Crystal & Symmetry & System & experimental value & Theory & Remark & Theoretical band gap [eV] \\
\hline
CsSnClI2 & Pmmm & -1% uniaxial strain along [010] & - & GW (G₀W₀@PBE) & - & 2.61 \\
HfZrGe2O8 & I-4 & +2.25% biaxial strain in (100), no Poisson relaxation & - & GGA-PBE & - & 3.73 \\
magnesium gallium vanadium phosphide Mg2GaVP4 & I-4 & ε_biax = +1% in the (100) plane & - & HSE & - & 0.72 \\
In5AlN4P2 & Cm & - & - & LAK & - & 0.00 \\
Au2PTe3I2 & Pm & - & - & LAK & - & 0.00 \\
wurtzite ZnS & P63mc & - & band gap 3.91 eV (2H, 2 K, gap at Gamma) & GW (G₀W₀@PBE) & - & 3.44 \\
SrTaSbO6 & F-43m & - & - & HSE03 & - & 4.37 \\
intermetallic Au3CuSn4 & Pmma & uniaxial strain ∥ [001]: +1% & - & GGA-PBEsol & - & 0.00 \\
Ba3SnTi2O9 & P4/mmm & at 8 GPa & - & GGA-PBEsol & - & 1.79 \\
Heusler MnNi2Sn & Fm-3m & - & - & r²SCAN & - & 0.00 \\
Sr2GaTaO6 & Fm-3m & - & - & rSCAN & - & 4.48 \\
cobalt zinc oxide CoZn3O4 & Pm & - & - & GGA-PBEsol & - & 0.00 \\
ordered MoSe1.75Te0.25 & Pm & ε_biax = +1.5% in the (001) plane & - & PBE+D3(BJ) & - & 0.62 \\
O3-LiCrO2 & - & - & - & SCAN & not the ground state & 2.30 \\
Ti2CoCu & P4mm & - & - & r²SCAN & - & 0.00 \\
hafnium selenide HfSe2 & Pa-3 & - & HfSe2 (P-3m1): band gap 1.13 eV & HSE & - & 0.59 \\